* theta-Al2O3, magnesium on the aluminum site adjacent to silicon on the aluminum site (MgAl–SiAl), charge +1, spin 1/2, on the Al site with 4 O at a mean 1.77 Å and the Al site with 6 O at a mean 1.93 Å, about C1 symmetry, nucleus: O with 2 Al at 1.83 to 1.96 Å and 1 Mg at 2.12 Å, with the most spin: HSE (remark: HSE06, which gave the structure, may spread the hole too far) site-projected net spin of p character (PAW sphere) 0.642 electrons
* monoclinic HfO2 (#14), sulfur on the oxygen site adjacent to a hafnium vacancy (SO–VHf), charge -1, spin 1/2, on the O site with 3 Hf at a mean 2.08 Å, about C1 symmetry, nucleus: O with 1 S at 1.61 Å and 2 Hf at 2.12 to 2.32 Å, 1.61 Å from the atom with the most spin: HSE (remark: this charge is never the stable one) site-projected net spin of p character (PAW sphere) 0.072 electrons